Calculated properties

triclinic HgGe2O5(001) slab [P-1]
functional: DFT (r2SCAN)
surface energy: 0.6 J/m²

triclinic Ga11CrSe30 [P1]
functional: r²SCAN+rVV10
remark: the magnetic order is undecided
largest atomic moment: 2.84 μB
magnetisation: 0.03 T
lead of parallel spins over the best other order: 0.0 meV per magnetic atom

NiPt3O6 [Cmmm]
functional: r²SCAN+U
bulk modulus: 222 GPa

tetragonal Al2GeTe [I-42d], Cu dopant on an Al site (Cu_Al)
functional: the study of a defect (r²SCAN+rVV10, against HSE06's band edges, with one trapped carrier's self-interaction removed)
defect's formation energy in mid-gap, under the growth that favours it: 2.01 eV

Ir2BeGa [Fm-3m], interstitial Co
functional: DFT (r2SCAN)
remark: with one Be atom pushed out of its site
binding energy of one added Co atom: -4.35 eV
volume that one added Co atom takes up: 16.3 Å³

Sr2Zn5Ga3 [P4mm]
functional: r²SCAN, Reuss's bound at 300 K
Reuss bulk modulus at 300 K by r2SCAN: 55.0 GPa

cation-ordered orthorhombic ZnTiN2
functional: the study of doping limits (r²SCAN, against HSE06's band edges)
p-type doping limit above the valence-band top: 1.55 eV
n-type doping limit below the conduction-band bottom: 0.91 eV

rhombohedral MgZn3Sb3(0001) slab [R-3]
functional: DFT (r2SCAN)
adsorption energy of whole H2O in r2SCAN: -0.94 eV

rhombohedral Zr8O2N3 [R-3m], neutral N vacancy (V_N), under nitrogen-rich conditions
functional: DFT (r2SCAN)
formation energy: 3.4 eV

Au2Al [Pnma]
functional: DFT (r2SCAN)
formation energy: -0.3 eV per atom
experimental value: Au2Al (γ): formation enthalpy -104.7 kJ/mol, or -0.3617 eV/atom

rhombohedral NaBa3SbO6 [R-3c]
functional: DFT (r2SCAN)
net magnetic moment: 0.0 μB per atom

orthorhombic LiIrO3(010) slab [Cmcm]
functional: DFT (r2SCAN)
remark: perhaps lowered by a distortion
surface energy: 0.6 J/m²